DFT results

According to r²SCAN, KSrNi2P2 (P-3m1) has an energy of formation of -0.66 eV per atom.

According to HSE, MgCN2 (P63/mmc) has an energy of formation of -0.63 eV per atom. In experiments on MgCN2 (R-3m), the formation enthalpy is -60.3 kcal/mol (298 K).